Q: What does r²SCAN+rVV10 give for an isolated slab with 8 metal-atom layers built from bulk ferroelectric Pca21 Hf₀.₅Zr₀.₅O₂ in the (011) orientation (polar axis c, Hf and Zr in alternate planes, with 1 H2O taken up on each face per 37 Å² cell) (remark: not checked against measurements; it may have no barrier to the lower form; only metastable)?
A: The interlayer relaxation between cation layers 7 and 8 relative to the bulk (numbered from the positive polar surface) is -11.1 %.

Q: What does r²SCAN+rVV10 give for an isolated slab with 8 metal-atom layers built from bulk ferroelectric Pca21 HfO₂ in the (111) orientation (polar axis c, bare) (remark: this method missed its lab check)?
A: The interlayer relaxation between cation layers 7 and 8 relative to the bulk (numbered from the positive polar surface) is 0.2 %.

Q: What does r²SCAN+rVV10 give for an isolated slab with 8 metal-atom layers built from bulk ferroelectric Pca21 ZrO₂ in the (011) orientation (polar axis c, with 1 × (F⁻ added on the positive face and O replaced by F on the negative face) per 38 Å² cell) (remark: not checked against measurements)?
A: The interlayer relaxation between cation layers 7 and 8 relative to the bulk (numbered from the positive polar surface) is -9.7 %.